We ran r2SCAN+rVV10 on the removal of one surface atom as WO2F2(g) on W(110), with half a layer of O in threefold hollows (2×1), after adsorbing 7.1 F per nm² (1.13 nm² cell) (remark: not checked against measurements; a rebuilt layer, which a real surface needn't reach; an upper bound) and found that its ΔE_rem (minimum over sites found, any ligands supplied by the surface) is 6.02 eV.

When the removal of one surface atom as H2O(g) on initially clean monoclinic WO3(001) with 3.7 HBr per nm² adsorbed (A = 1.08 nm² per surface cell) is calculated with RPBE//r2SCAN+rVV10 (remark: not checked against measurements; an upper bound), the ΔE_rem (minimum over sites found, any ligands supplied by the surface) is 1.28 eV.

When the removal of one surface atom as H2O(g) on anatase TiO2(001) with 1.6 HF per nm² adsorbed on the clean surface (A = 1.28 nm² per surface cell) is calculated with RPBE//r2SCAN+rVV10 (remark: not checked against measurements; a rebuilt layer, which a real surface needn't reach; an upper bound; the starting surface has a lower form), the ΔE_rem (minimum over sites found, any ligands supplied by the surface) is 2.07 eV.

When the removal of one surface atom as IrF4(g) on Ir(111), with a quarter layer of O in fcc hollows (2×2), after adsorbing 15.7 F per nm² (1.02 nm² cell) is calculated with rev-vdW-DF2//r2SCAN+rVV10 (remark: not checked against measurements; a rebuilt layer, which a real surface needn't reach; an upper bound), the ΔE_rem (minimum over sites found, any ligands supplied by the surface) is 3.37 eV.